First-principles data

We ran PBEsol on Si2GeO6 in C222 and found that its a-axis length is 5.172 Å, its lattice constant b is 9.083 Å, its length of lattice vector c is 5.695 Å, its mass density is 2.790 g/cm^3 and its ⟨d_NN⟩ is 1.640 Å.
When PtNiAl2 in P21 (-1.6% biaxial strain in the (010) plane) is calculated with PBEsol, the volume per atom is 13.1 A^3/atom.
We ran PW91 on defect chalcopyrite Ga₂ZnSe₄ in No. 82 and found that its volume per atom is 24.9 A^3/atom.
When cubic TiIn intermetallic in No. 221 (with the lattice vectors of HfIn) is calculated with PBEsol, the density of electronic states g(E) within roughly 0.2 eV on either side of the Fermi level is 1.360 states/eV per atom, the spin polarization near E_F is 29.54 % and the highest spin moment of any atom is 0.594 μB.